First-principles data

When GeIrS4 [C2/m] is calculated with r2SCAN+rVV10, the reflectivity for light of wavelength 450 nm is 33 %, the reflectivity for light of wavelength 550 nm is 29 %, the reflectivity for light of wavelength 633 nm is 23 % and the reflectivity for light of wavelength 650 nm is 23 %. When BaRh2P2 [C2/c, monoclinic] is calculated with DFT (r2SCAN), the reflectivity for light of wavelength 450 nm is 41 %, the reflectivity for light of wavelength 550 nm is 45 %, the reflectivity for light of wavelength 633 nm is 48 % and the reflectivity for light of wavelength 650 nm is 49 %. When MgAl2 [I41/amd, tetragonal] is calculated with DFT (r2SCAN), the reflectivity for light of wavelength 450 nm is 88 %, the reflectivity for light of wavelength 550 nm is 87 %, the reflectivity for light of wavelength 633 nm is 85 % and the reflectivity for light of wavelength 650 nm is 84 %. When SrNiPdSb2 [P4/nmm, tetragonal] is calculated with DFT (r2SCAN), the reflectivity for light of wavelength 450 nm is 30 %, the reflectivity for light of wavelength 550 nm is 41 %, the reflectivity for light of wavelength 633 nm is 48 % and the reflectivity for light of wavelength 650 nm is 50 %. When Rh2Ir9Pt [P4/mmm] is calculated with DFT (r2SCAN), the reflectivity for light of wavelength 450 nm is 77 %, the reflectivity for light of wavelength 550 nm is 75 %, the reflectivity for light of wavelength 633 nm is 77 % and the reflectivity for light of wavelength 650 nm is 77 %. When V4Cr3Co [Pmmm, orthorhombic] is calculated with DFT (r2SCAN), the reflectivity for light of wavelength 450 nm is 59 %, the reflectivity for light of wavelength 550 nm is 56 %, the reflectivity for light of wavelength 633 nm is 55 % and the reflectivity for light of wavelength 650 nm is 54 %. We ran DFT (r2SCAN) on ordered Pt2Ga0.5Al0.5 [Cmcm, orthorhombic] and found that its reflectivity for light of wavelength 450 nm is 56 %, its reflectivity for light of wavelength 550 nm is 57 %, its reflectivity for light of wavelength 633 nm is 56 % and its reflectivity for light of wavelength 650 nm is 56 %. We ran DFT (r2SCAN) on Ag2Au8Sn [C2/m, monoclinic] and found that its reflectivity for light of wavelength 450 nm is 54 %, its reflectivity for light of wavelength 550 nm is 74 %, its reflectivity for light of wavelength 633 nm is 82 % and its reflectivity for light of wavelength 650 nm is 83 %. When La3ZrAl8 [R3m, rhombohedral] is calculated with DFT (r2SCAN), the reflectivity for light of wavelength 450 nm is 60 %, the reflectivity for light of wavelength 550 nm is 61 %, the reflectivity for light of wavelength 633 nm is 59 % and the reflectivity for light of wavelength 650 nm is 59 %. When Mn3B4 [Immm, orthorhombic] is calculated with DFT (r2SCAN), the reflectivity for light of wavelength 450 nm is 48 %, the reflectivity for light of wavelength 550 nm is 51 %, the reflectivity for light of wavelength 633 nm is 53 % and the reflectivity for light of wavelength 650 nm is 53 %. We ran DFT (r2SCAN) on Zr2PdZn16 [R3m, rhombohedral] and found that its reflectivity for light of wavelength 450 nm is 50 %, its reflectivity for light of wavelength 550 nm is 49 %, its reflectivity for light of wavelength 633 nm is 53 % and its reflectivity for light of wavelength 650 nm is 54 %. When Y2AlSn [Amm2] is calculated with DFT (r2SCAN), the reflectivity for light of wavelength 450 nm is 37 %, the reflectivity for light of wavelength 550 nm is 45 %, the reflectivity for light of wavelength 633 nm is 43 % and the reflectivity for light of wavelength 650 nm is 43 %.